DFT results

Within r2SCAN+rVV10, SiMe2(NMe2)2 adsorbed on hydroxylated β-Ga2O3(010), with 5.8 terminal OH and 5.8 bridging OH per nm² (molecularly adsorbed at 0.73 per nm²) is found to have a Bader charge on the adsorbate (net, positive for electron loss) of 0.08 e and an adsorption-induced vacuum level shift of -0.39 eV.
Cu diffusion along the Σ5 (001) twist grain boundary in fcc Rh was studied in DFT-r2SCAN (remark: this method missed its lab check; may depend on the cell's width), where its diffusion barrier of the Cu interstitial or interstitialcy along [310] equals 0.61 eV and its diffusion barrier of the Cu interstitial or interstitialcy along [1̄30] equals 0.61 eV.
Within r2SCAN+rVV10 on r2SCAN geometries, one impact of a neutral 25 eV Ar atom on α-cristobalite SiO₂(101) slab with 4.9 OCH₃ per nm² on its surface (incidence along the normal, b = 1.24 Å to H at height 1.9 Å above the top and b = 1.33 Å to C at height 0.8 Å above the top, aimed 0.1 Å from the highest Si atom, slab at 0 K) (remark: not checked against measurements; one trajectory, not a mean) is found to have a ΔE from the pre-impact slab and free projectile to the relaxed slab and everything that left it, at rest of 0.29 eV.
One impact of a neutral 25 eV Cl atom on rearranged form of bare β-Si3N4(0001) (incident along the normal, aimed at a point 0.1 Å from the highest Si atom, on a line that passes 0.10 Å from Si 0.6 Å below the top and 1.66 Å from N at the top, slab at 0 K) was studied in r2SCAN molecular dynamics (remark: one trajectory, not a mean), where its maximum depth d_max of Cl below the topmost host atom (negative above it) equals -0.64 Å, its r_min(projectile–N) over the trajectory equals 1.93 Å, its r_min(projectile–Si) over the trajectory equals 1.41 Å, its maximum Si recoil energy in the slab equals 13.82 eV and its maximum N recoil energy in the slab equals 5.90 eV.
Within ωB97M-V//ωB97X-D3(BJ), the homogeneous gas reaction in which PtH₃F₃ and SiH₄ swap ligands to yield PtH₄F₂ and SiH₃F (remark: not checked against measurements; a species has a lower, rearranged form; strong spin-orbit coupling is left out; a species is a high-lying triplet, not what would really form) is found to have a ΔH of reaction at 298 K of -225.3 kJ mol⁻¹, a Gibbs free energy of the products relative to the reactants at 100 °C and 1 bar of -231.9 kJ mol⁻¹, a Gibbs free energy of the products relative to the reactants at 200 °C and 1 bar of -233.7 kJ mol⁻¹, a Gibbs free energy of the products relative to the reactants at 300 °C and 1 bar of -235.5 kJ mol⁻¹ and a Gibbs free energy of the products relative to the reactants at 400 °C and 1 bar of -237.3 kJ mol⁻¹.
Within DFT (LDA), In/F co-doped CaTiO₃ perovskite (1 In replacing Ti and 1 F replacing O per 8 f.u.) (minimum-energy configuration among those sampled, fully optimized, P1 symmetry, a ≤ b ≤ c in pseudocubic notation) (remark: not checked against measurements; functionals disagree on how polar it is; includes local shifts around the defects) is found to have an avg. Ti polar shift ∥ a of 0.025 Å, an average Ti polar off-centering along b of 0.018 Å and an average polar displacement of Ti along c of 0.023 Å.
Within TASK, interstitial H near the HfO₂/Ge(001) interface (0.2 Å into the Ge from interface 1, the upper (001) face of Ge against HfO2, bonded to 1 O at charge +1, bonded to 1 O at charge -1) (remark: one site in one model; one charge is only metastable; its rebonding leaves an atom further out short of a bond; the H stays a proton, with its electrons on the stack's own atoms; the same calculation in HSE06 missed its lab check) is found to have an ε(0/-1) − E_VBM, Ge of -0.53 eV.
a Si vacancy near the interface of HfO2/SiO2 on Si(110) (4.4 Å into the Si from interface 4, the lower (110) face of Si against SiO2, at a site bonded to 4 Si) was studied in DFT-HSE06 (remark: one site in one model; this method missed its lab check), where its isotropic Si-29 hyperfine coupling constant of the atom with the largest spin density, charge state +1 equals -174.0 MHz.